LDA predicts that a two-dimensional structure of tetragonal PbO (P4/nmm) (4-layer slab) has an E_vac − E_VBM of 4.5 eV.

HSE06@PBE predicts that a neutral Se vacancy (site 2 of 2) in monoclinic ordered CdS0.6Se0.4 (Cm) (calculated in a cell of 30 atoms) has a calculated largest energy gap near the Fermi level of 1.459 eV and a calculated HOMO-LUMO gap of 1.459 eV.

PBEsol predicts that a neutral Pd vacancy in Pd (Fm-3m) (27-atom cell) (remark: doubtful) has a N(E) within ~0.4 eV of EF of 1.563 states/eV per atom.

HSE06 predicts that a neutral Mo-on-W antisite in hexagonal WMoS2Te2 (P-6m2) (calculated in a cell of 24 atoms) has a calculated HOMO-LUMO gap of 0.074 eV.

PBE predicts that monoclinic RuNiGeSi (P2_1) (remark: without LO-TO splitting) has a highest-frequency Γ mode without LO–TO splitting of 364 cm-1.

PBE+D3(BJ) gives rhombohedral In2Ga2As3Sb (R3m) (remark: doubtful) a N(E) within ~0.4 eV of EF of 0.045 states/eV per atom.

PET-MAD-S 1.6 (machine-learned potential) gives the (110) surface of rock-salt PbTe (Fm-3m) (9.1 Å film) a surface energy σ of 0.3 J/m2.

PBEsol gives CaMgSiCO6 (R3) a calculated energy gap of 4.1 eV.